- (101)-oriented alpha-cristobalite SiO2 with 4.9 Q3 Si-OH surface sites per nm², band of the Si-O stretch of O bonded to Hf and Si (mixed with the Hf-O stretch of O bonded to Hf and Si; one mode per cell) at the reacting site before the step O-HfI3* + H2O → O-HfI2(OH)* + HI (earlier: HfI4 binds at O-H and loses I as HI), computational cell 1.6 nm² in area: PBEsol (remark: not checked against measurements; rough, from few k-points) infrared band strength per cell, summed over the two in-plane axes 270 km/mol